Computed values

FeRhSbO6 (P4_2nm)
functional: r2SCAN+U
mass density: 6.37 g/cc
E_hull (compound itself excluded from the hull): 44 meV per atom

RbMn2Zn2As3 (Pmna)
functional: r2SCAN+rVV10
ΔEf: -0.5 eV per atom

NaLuO2 (R-3m)
functional: HSE06 hybrid DFT
calculated smallest direct gap: 5.49 eV
mass density: 7.22 g/cc

Tl3MnFeSe4 (P1), transition: Néel
functional: PBE+U linear response
Weiss constant θ from linear-response Jij: -1125 K
width of the magnon spectrum calculated by linear response: 117 meV
spin-wave velocity (linear response): 50.9 km s⁻¹

RbTlF4 (P2_1/c)
functional: r2SCAN meta-GGA
V/N: 18 Å³ per atom

Th2ONTe2 (Immm)
functional: r2SCAN+rVV10
ΔEf: -2.3 eV per atom

BeBCN3 (P2_1)
functional: AFQMC on cohesion (with the RPA's size correction)
auxiliary-field QMC cohesive energy E_coh: 6.06 eV per atom
fraction of the cohesive energy due to electron correlation: 33 %

Zn3HfTaN5 (P21)
functional: r2SCAN meta-GGA
calculated band gap Eg: 2.8 eV